Simulation summary

Formula & Space group & System & Functional & Result \\
\hline
monoclinic W$_2$MoS$_3$Se$_3$ & Cm, monoclinic & 2D form, 1L & r2SCAN+D3(BJ) & enthalpy of formation -0.7 eV per atom \\
monoclinic ThTe$_2$I$_2$ & C2/m, monoclinic & 2D form, N = 2 layers & rVV10 & VBM depth below vacuum 5.5 eV \\
monoclinic KY$_2$AgO$_4$ & C2/m, monoclinic & - & PBEsol & conduction-band effective mass 0.44 m_e \\
hexagonal magnesium tin nitride & P$\bar{6}$m2, hexagonal & (11$\bar{2}$0) slab, 7.5 Å thick film & PBE & γ$_{surf}$ 1.0 J m⁻² \\